{"compound": "methylated amorphous SiO2 as a model for SiOCH, with 2.8 Si–CH3 nm⁻² and 1.4 OH nm⁻²", "system": "reaction O-H* + Ru(tmm)(CO)3 → O-Ru(CO)3(tmm·H)* (Ru(tmm)(CO)3 = tricarbonyl(trimethylenemethane)ruthenium) at a full inhibitor layer of 1,3-dimethylimidazol-2-ylidene (bound by IMe + H* → C5H9N2*; 0.7 per nm²), 1.45 nm² periodic slab, gas held at 10 Pa", "method": "transition-state theory on HSE06-D3(BJ)//r2SCAN+rVV10", "remark": "not checked against measurements; from a constrained structure, not a true saddle; one patch of a glass that a learned potential made; the slab may have a lower form; the true top may be higher; with estimated vibrations", "activation energy of the reaction from the adsorbed state, from the local Arrhenius slope at 250 °C [eV]": 1.06, "common logarithm of the forward reaction rate coefficient (per second, from the adsorbed state) at 250 °C": 2.8, "base-10 logarithm of the reverse rate coefficient in s⁻¹ at 250 °C": 5.0, "log10 of the site-normalised forward rate (s⁻¹) at 250 °C, reverse step neglected": -6.0}